wurtzite GaN (P63mc), interstitial Fe, charge +1, spin 3/2, about C3v symmetry, nucleus: Ga with 4 N at 1.94 to 1.95 Å, 4.04 Å from the atom with the most spin, mean of 3 alike
functional: r2SCAN on HSE06 geometries
quadrupole coupling eQVzz/h of ⁶⁹Ga: 6.05 MHz
net spin on the atom (in its Voronoi cell): 0.011 electrons

beta-Ga2O3 (C2/m), H at an interstitial site next to a Ga monovacancy, charge -1, spin 1/2, on the Ga site with 4 O at a mean 1.84 Å, about Cs symmetry, nucleus: Ga with 4 O at 1.83 to 1.87 Å, 3.24 Å from the atom with the most spin, mean of 2 alike
functional: DD-PBE0 on HSE06 geometries
quadrupole coupling eQVzz/h of ⁶⁹Ga: 15.2 MHz
net spin on the atom (in its Voronoi cell): -0.001 electrons

InGaZnO4 (P2/m), N dopant on an O site next to a N dopant on an O site, Ga and Zn ordered in rows, charge +3, spin 1/2, on the O site with 2 Ga and 2 Zn at a mean 1.99 Å and the O site with 1 Ga and 3 In at a mean 2.15 Å, about Cs symmetry, nucleus: Ga with 3 O at 1.80 to 1.83 Å and 1 N at 1.98 Å, 2.47 Å from the atom with the most spin
functional: PBEsol on HSE06 geometries
remark: the sign means little, as η is near 1
quadrupole coupling eQVzz/h of ⁶⁹Ga: 40.3 MHz

quartz (SiO2) (P3_221), P dopant on a Si site next to a Ga dopant on a Si site, charge -1, spin 1/2, about C1 symmetry, nucleus: Ga with 4 O at 1.79 to 1.83 Å, part of the defect, 3.14 Å from the atom with the most spin
functional: r2SCAN on HSE06 geometries
remark: this charge is never the stable one
quadrupole coupling eQVzz/h of ⁶⁹Ga: 11.9 MHz
net spin on the atom (in its Voronoi cell): 0.000 electrons